Simulation summary

At the r2SCAN level, interstitial F in 4H-SiC (P63mc) (4H polytype, charge +1, Cs symmetry, atom: the defect's F, with 1 C and 1 Si as neighbours) shows a bond angle C-F-Si of 150 degrees.